First-principles data

Formula  System  Functional  Remark  Result
amorphous phase of In-Ga-Zn-O with 1:4:1 cation stoichiometry  O atom (neighbours Ga at 1.82 Å (which has 4 O), Ga at 1.88 Å (4 O), Zn at 1.99 Å (4 O); H at 2.27 Å; 2.27 Å from the defect) at interstitial H (charge -1; as H on metal; nearest metals Ga at 1.6 Å, Ga at 1.7 Å, Ga at 2.9 Å, Ga at 3.1 Å and Ga at 3.2 Å)  r2SCAN  such values missed their lab check; a learned potential made the glass; usually not the lowest form at this charge; the sign means little, as η is near 1  nuclear quadrupole coupling constant C_Q of ¹⁷O -5.20 MHz; quadrupolar asymmetry 0.99
glassy Ga2O3  O atom (bonded to 4 Ga; 2.65 Å from the defect) at an O vacancy holding one H (charge -1; as H on metal; the missing O was bonded to 3 Ga; nearest metals Ga at 1.7 Å, Ga at 1.9 Å, Ga at 2.2 Å, Ga at 2.7 Å and Ga at 3.2 Å)  r2SCAN  such values missed their lab check; a learned potential made the glass; metals trap two of the electrons, and in HSE06 such forms are almost never as stable as charge +1  nuclear quadrupole coupling constant C_Q of ¹⁷O 3.13 MHz; quadrupolar asymmetry 0.36
amorphous phase of In-Ga-Zn-O with 2:1:3 cation stoichiometry  O atom (bonded to 1 In, 2 Ga and 1 Zn; 2.74 Å from the defect) at an O vacancy (charge +2; the missing O was bonded to 2 In and 1 Zn; nearest metals Zn at 2.1 Å, In at 2.2 Å, In at 2.3 Å, In at 3.3 Å and Zn at 3.5 Å)  LAK on r2SCAN geometries  such values missed their lab check; a learned potential made the glass  nuclear quadrupole coupling constant C_Q of ¹⁷O 3.37 MHz
amorphous phase of In-Ga-Zn-O with 2:3:1 cation stoichiometry  O atom (bonded to 2 In and 2 Ga; 3.76 Å from the defect) at an O vacancy holding one H (charge -1; as H on metal; the missing O was bonded to 1 In and 2 Ga; nearest metals Ga at 1.6 Å, Ga at 2.2 Å, In at 2.5 Å, Ga at 2.7 Å and Ga at 3.5 Å)  LAK on r2SCAN geometries  such values missed their lab check; a learned potential made the glass; it may ionize in a larger cell; metals trap two of the electrons, and in HSE06 such forms are almost never as stable as charge +1  nuclear quadrupole coupling constant C_Q of ¹⁷O 2.58 MHz
a-InGaZnO4 cooled at a rate of 270 × 10¹² K/s  O atom (bonded to 1 In, 2 Ga and 1 Zn; 2.85 Å from the defect) at interstitial H (charge -1; as a hydroxyl; nearest metals Ga at 2.5 Å, Zn at 2.6 Å, Ga at 2.6 Å, In at 2.8 Å and Ga at 3.0 Å)  r2SCAN  such values missed their lab check; a learned potential made the glass; metals trap two of the electrons, and in HSE06 such forms are almost never as stable as charge +1; includes a lasting rearrangement of the glass  nuclear quadrupole coupling constant C_Q of ¹⁷O 3.35 MHz; quadrupolar asymmetry 0.15
amorphous In-Zn oxide (In:Zn = 1:2)  O atom (bonded to 1 In and 3 Zn; 3.57 Å from the defect) at interstitial H (charge -1; as H on metal; nearest metals In at 1.9 Å, In at 1.9 Å, In at 3.1 Å, Zn at 3.1 Å and Zn at 3.2 Å)  HSE06 on r2SCAN geometries  such values missed their lab check; a learned potential made the glass; usually not the lowest form at this charge  nuclear quadrupole coupling constant C_Q of ¹⁷O -3.11 MHz
amorphous In-Zn mixed oxide with a molar In-to-Zn ratio of 1:5  O atom (bonded to 1 In and 3 Zn at 1.97 to 2.13 Å), no defects, quench #1  LAK on r2SCAN geometries  such values missed their lab check; a learned potential made the glass  nuclear quadrupole coupling constant C_Q of ¹⁷O -2.16 MHz
amorphous phase of In-Ga-Zn-O with 2:1:1 cation stoichiometry  O atom (bonded to 3 In and 1 Zn; 3.07 Å from the defect) at an O vacancy (charge +2; the missing O was bonded to 3 In and 1 Zn; nearest metals In at 2.1 Å, In at 2.4 Å, Zn at 2.5 Å, In at 2.8 Å and Zn at 3.1 Å)  HSE06 on r2SCAN geometries  such values missed their lab check; a learned potential made the glass; includes a lasting rearrangement of the glass; the sign means little, as η is near 1  nuclear quadrupole coupling constant C_Q of ¹⁷O -1.47 MHz
amorphous In-Zn oxide (In:Zn = 1:3)  O atom (bonded to 1 In and 3 Zn; 3.91 Å from the defect) at an O vacancy (charge +2; the missing O was bonded to 1 In and 3 Zn; nearest metals Zn at 2.0 Å, Zn at 2.3 Å, In at 2.6 Å, Zn at 2.7 Å and Zn at 3.3 Å)  LAK on r2SCAN geometries  such values missed their lab check; a learned potential made the glass  nuclear quadrupole coupling constant C_Q of ¹⁷O 0.73 MHz
amorphous phase of In-Ga-Zn-O with 4:2:3 cation stoichiometry  O atom (bonded to 2 In and 2 Zn; 3.86 Å from the defect) at interstitial H (charge -1; as H on metal; nearest metals In at 1.8 Å, Zn at 1.8 Å, Ga at 2.8 Å, In at 2.9 Å and Zn at 3.0 Å)  LAK on r2SCAN geometries  such values missed their lab check; a learned potential made the glass; usually not the lowest form at this charge  nuclear quadrupole coupling constant C_Q of ¹⁷O -1.61 MHz
amorphous phase of In-Ga-Zn-O with 3:2:1 cation stoichiometry  O atom (bonded to 1 In, 1 Ga and 1 Zn; to 2 In, 1 Ga and 1 Zn without the defect; 3.60 Å from the defect) at interstitial H (charge -1; as a hydroxyl; nearest metals Zn at 2.6 Å, Ga at 2.6 Å, In at 2.8 Å, Ga at 2.9 Å and Zn at 3.3 Å)  LAK on r2SCAN geometries  such values missed their lab check; a learned potential made the glass; metals trap two of the electrons, and in HSE06 such forms are almost never as stable as charge +1; includes a lasting rearrangement of the glass  nuclear quadrupole coupling constant C_Q of ¹⁷O 4.73 MHz
amorphous phase of In-Ga-Zn-O with 10:1:1 cation stoichiometry  O atom (bonded to 4 In; 3.31 Å from the defect) at interstitial H (charge -1; as a hydroxyl; nearest metals In at 2.6 Å, In at 2.6 Å, In at 2.6 Å, In at 2.7 Å and In at 3.4 Å)  r2SCAN  such values missed their lab check; a learned potential made the glass; it may ionize in a larger cell; metals trap two of the electrons, and in HSE06 such forms are almost never as stable as charge +1  nuclear quadrupole coupling constant C_Q of ¹⁷O 2.43 MHz; quadrupolar asymmetry 0.54
amorphous In-Ga-Zn oxide (In:Ga:Zn = 5:1:3)  O atom (bonded to 1 In and 3 Zn at 1.92 to 2.25 Å), defect-free, quenched sample 3  r2SCAN with semicore states  such values missed their lab check; a learned potential made the glass  nuclear quadrupole coupling constant C_Q of ¹⁷O 2.99 MHz
amorphous phase of In-Ga-Zn-O with 1:3:2 cation stoichiometry  O atom (bonded to 1 In and 2 Ga at 1.83 to 2.25 Å), no defects, quench #3  HSE06 on r2SCAN geometries  such values missed their lab check; a learned potential made the glass  nuclear quadrupole coupling constant C_Q of ¹⁷O -4.23 MHz
amorphous phase of In-Ga-Zn-O with 2:1:2 cation stoichiometry  O atom (bonded to 1 In, 1 Ga and 2 Zn at 1.89 to 2.21 Å), no defects, quench #2  r2SCAN with semicore states  such values missed their lab check; a learned potential made the glass  nuclear quadrupole coupling constant C_Q of ¹⁷O 2.15 MHz
amorphous Ga-Zn mixed oxide with a molar Ga-to-Zn ratio of 1:5  O atom (bonded to 1 Ga and 3 Zn at 1.85 to 2.07 Å), no defects, quench #2  r2SCAN with semicore states  such values missed their lab check; a learned potential made the glass  nuclear quadrupole coupling constant C_Q of ¹⁷O -3.38 MHz
amorphous phase of In-Ga-Zn-O with 3:1:1 cation stoichiometry  O atom (neighbours Zn at 1.89 Å (which has 3 O), Zn at 1.97 Å (4 O), Zn at 2.04 Å (4 O), Zn at 2.12 Å (4 O); 3.14 Å from the defect) at an O vacancy (charge +2; the missing O was bonded to 1 In and 3 Zn; nearest metals Zn at 2.2 Å, Zn at 2.6 Å, In at 2.7 Å, Zn at 2.7 Å and Zn at 3.3 Å)  HSE06 on r2SCAN geometries  such values missed their lab check; a learned potential made the glass  nuclear quadrupole coupling constant C_Q of ¹⁷O -1.26 MHz; quadrupolar asymmetry 0.52
amorphous In-Ga mixed oxide with a molar In-to-Ga ratio of 3:1  O atom (bonded to 2 In and 1 Ga at 1.83 to 2.18 Å), no defects, quench #4  r2SCAN with semicore states  such values missed their lab check; a learned potential made the glass  nuclear quadrupole coupling constant C_Q of ¹⁷O 3.39 MHz
amorphous phase of In-Ga-Zn-O with 5:1:6 cation stoichiometry  O atom (bonded to 1 In and 3 Zn; 3.89 Å from the defect) at an O vacancy (charge +2; the missing O was bonded to 2 In and 2 Zn; nearest metals In at 2.5 Å, Zn at 2.6 Å, Zn at 2.6 Å, Zn at 2.6 Å and In at 2.7 Å)  r2SCAN  such values missed their lab check; a learned potential made the glass  nuclear quadrupole coupling constant C_Q of ¹⁷O 2.53 MHz; quadrupolar asymmetry 0.46
amorphous In-Ga-Zn oxide (In:Ga:Zn = 3:1:2)  O atom (bonded to 1 In and 3 Zn; 3.39 Å from the defect) at an O vacancy holding one H (charge +1; as H on metal; the missing O was bonded to 1 In, 1 Ga and 2 Zn; nearest metals Zn at 2.0 Å, Zn at 2.0 Å, In at 2.5 Å, Ga at 2.9 Å and Ga at 3.2 Å)  HSE06 on r2SCAN geometries  such values missed their lab check; a learned potential made the glass  nuclear quadrupole coupling constant C_Q of ¹⁷O 2.33 MHz
amorphous Ga-Zn oxide (Ga:Zn = 1:2)  O atom (bonded to 3 Ga and 1 Zn; to 2 Ga and 2 Zn without the defect; 3.07 Å from the defect) at interstitial H (charge -1; as H on metal; nearest metals Zn at 1.6 Å, Zn at 1.6 Å, Zn at 2.6 Å, Zn at 2.8 Å and Zn at 3.5 Å)  LAK on r2SCAN geometries  such values missed their lab check; a learned potential made the glass; usually not the lowest form at this charge; includes a lasting rearrangement of the glass; the sign means little, as η is near 1  nuclear quadrupole coupling constant C_Q of ¹⁷O 2.03 MHz
amorphous Ga-Zn mixed oxide with a molar Ga-to-Zn ratio of 2:1  O atom (bonded to 2 Ga and 2 Zn; 2.98 Å from the defect) at an O vacancy holding one H (charge -1; as H on metal; the missing O was bonded to 2 Ga and 1 Zn; nearest metals Ga at 1.3 Å, Ga at 2.0 Å, Zn at 2.1 Å, Ga at 3.1 Å and Ga at 3.3 Å)  HSE06 on r2SCAN geometries  such values missed their lab check; a learned potential made the glass; metals trap two of the electrons, and in HSE06 such forms are almost never as stable as charge +1  nuclear quadrupole coupling constant C_Q of ¹⁷O -2.74 MHz
amorphous In-Zn mixed oxide with a molar In-to-Zn ratio of 1:1  O atom (bonded to 1 In and 2 Zn; 3.86 Å from the defect) at interstitial H (charge -1; as H on metal; nearest metals Zn at 1.7 Å, Zn at 1.8 Å, In at 2.2 Å, Zn at 3.3 Å and Zn at 3.3 Å)  LAK on r2SCAN geometries  such values missed their lab check; a learned potential made the glass; usually not the lowest form at this charge; includes a lasting rearrangement of the glass  nuclear quadrupole coupling constant C_Q of ¹⁷O 3.66 MHz
amorphous phase of In-Ga-Zn-O with 1:1:2 cation stoichiometry  O atom (neighbours Zn at 1.83 Å (which has 3 O), Zn at 1.92 Å (4 O), In at 2.10 Å (4 O); 3.96 Å from the defect) at an O vacancy holding one H (charge -1; as H on metal; the missing O was bonded to 3 In and 1 Zn; nearest metals Zn at 1.9 Å, In at 2.2 Å, In at 2.6 Å, In at 3.1 Å and Zn at 3.7 Å)  r2SCAN  such values missed their lab check; a learned potential made the glass; metals trap two of the electrons, and in HSE06 such forms are almost never as stable as charge +1; includes a lasting rearrangement of the glass  nuclear quadrupole coupling constant C_Q of ¹⁷O 4.14 MHz; quadrupolar asymmetry 0.23
amorphous phase of In-Ga-Zn-O with 1:3:6 cation stoichiometry  O atom (bonded to 1 Ga and 3 Zn; 3.18 Å from the defect) at an O vacancy holding one H (charge -1; as H on metal; the missing O was bonded to 1 Ga and 3 Zn; nearest metals Ga at 1.7 Å, Zn at 2.0 Å, Zn at 2.7 Å, Zn at 3.1 Å and Zn at 3.2 Å)  LAK on r2SCAN geometries  such values missed their lab check; a learned potential made the glass; it may ionize in a larger cell; metals trap two of the electrons, and in HSE06 such forms are almost never as stable as charge +1  nuclear quadrupole coupling constant C_Q of ¹⁷O -2.47 MHz
amorphous In-Ga oxide (In:Ga = 2:1)  O atom (of a hydroxyl; neighbours Ga at 1.91 Å (which has 5 O), In at 2.32 Å (6 O); H at 0.973 Å; 0.97 Å from the defect) at interstitial H (charge +1; as a hydroxyl; nearest metals Ga at 2.4 Å, In at 2.7 Å, Ga at 2.8 Å, Ga at 3.0 Å and In at 3.2 Å)  HSE06 on r2SCAN geometries  such values missed their lab check; a learned potential made the glass  nuclear quadrupole coupling constant C_Q of ¹⁷O 7.46 MHz; quadrupolar asymmetry 0.64
amorphous In-Zn mixed oxide with a molar In-to-Zn ratio of 2:1  O atom (bonded to 1 In and 2 Zn at 1.94 to 2.10 Å), no defects, quench #1  r2SCAN  such values missed their lab check; a learned potential made the glass  nuclear quadrupole coupling constant C_Q of ¹⁷O 4.26 MHz; quadrupolar asymmetry 0.84
amorphous In-Ga mixed oxide with a molar In-to-Ga ratio of 1:1  O atom (neighbours Ga at 1.84 Å (which has 4 O), Ga at 1.88 Å (5 O), In at 2.24 Å (5 O); 3.86 Å from the defect) at an O vacancy (charge +2; the missing O was bonded to 2 In and 1 Ga; nearest metals In at 2.1 Å, In at 2.7 Å, Ga at 3.0 Å, Ga at 3.1 Å and Ga at 3.2 Å)  r2SCAN  such values missed their lab check; a learned potential made the glass; includes a lasting rearrangement of the glass  nuclear quadrupole coupling constant C_Q of ¹⁷O -3.72 MHz; quadrupolar asymmetry 0.60